Computed values

| Compound | Symmetry | Theory | Share of the lattice thermal conductivity that is tunnelling between modes at 300 K by the Boltzmann equation in r2SCAN [%] | Ratio of the best direction's lattice thermal conductivity to the worst's at 300 K by the Boltzmann equation in r2SCAN | Lattice thermal conductivity in its worst direction at 300 K by the Boltzmann equation in r2SCAN [W/(m K)] | Mean width of the phonons, as a share of their frequency, at 300 K by the Boltzmann equation in r2SCAN [%] | Mean lattice thermal conductivity in r2SCAN with dispersion forces at 300 K [W/(m K)] |
|---|---|---|---|---|---|---|---|
| CuBe₂BS₄ | Pnma | Boltzmann equation in r2SCAN+rVV10 | 8.86 | 1.49 | 3.64 | 2.29 | 4.4 |
| SrBeI₄ | I4₁/a | Boltzmann equation in r2SCAN+rVV10 | 20.72 | 1.98 | 0.42 | 3.33 | 0.70 |